DFT results

Q: What does HSE06-D3(BJ)//r2SCAN+rVV10 give for the reaction O-H* + SiH3(NiPr2) → O-SiH2(NiPr2)* + H2 (first ligand exchange) on low-cristobalite SiO2(101) carrying 4.9 single (Q³) SiOH groups per 100 Å² (in-plane supercell area of 1.63 nm²)?
A: The computed E_gap (thin slab, incl. surface states, before reaction) is 7.75 eV, the highest occupied level of the slab relative to the vacuum level before the reaction is -9.20 eV, the E_LUMO − E_vac of the slab before reaction is -1.44 eV, the computed thin-slab Eg at the TS including surface states is 5.62 eV, the computed gap between the highest occupied and lowest unoccupied levels of the reacted thin slab (surface states included, any gaseous product removed) is 5.76 eV and the E_HOMO − E_vac of the slab after the reaction step with any gaseous product removed is -6.65 eV.

Q: What does HSE06-D3(BJ)//r2SCAN+rVV10 give for the etch step (*Si)2(*SiH)Si(NH2) + HF(g) + HF(g) → (*Si)2(*SiH)SiF + HF(g) + NH3(g) (HF replacing NH2, with a second HF as the proton's relay) on slab of Si(100)-(2×1) with one NH2 and one H bonded to every dimer, NH2 lining one side of the row and H the other (simulation cell of 1.18 nm²) (remark: its k-points omit Γ, so the gap may be too wide)?
A: The computed electronic gap of the starting thin slab model, counting surface states is 1.96 eV, the highest occupied level of the slab relative to the vacuum level before reaction is -4.84 eV, the vacuum-aligned LUMO level of the starting slab is -2.87 eV, the computed electronic band gap of the thin slab model at the end of the step, including surface states, with any evolved gas removed is 1.99 eV, the vacuum-referenced energy of the slab's highest occupied state after reaction and desorption of any volatile product is -5.05 eV and the E_LUMO − E_vac of the slab (after the step, any gaseous product desorbed) is -3.07 eV.